First-principles data

With HISS, we obtain for C3S8 in P-1 (under 3 GPa pressure) a computed band gap Eg of 2.2 eV.